Formula & Symmetry & Case & Functional & Remark & Result \\
\hline
MnSi2 & I4/mcm, no. 140 & (101) surface plane, slab thickness = 3.6 Å & PW91 & doubtful & near-Fermi-level density of states (DOS, window half-width ≈ 0.2 eV) 0.832 states/eV per atom \\
Pb3HgSeTe3 & Amm2, no. 38 & (010) surface plane, slab thickness = 18.2 Å & PBE & - & ionisation energy 4.50 eV \\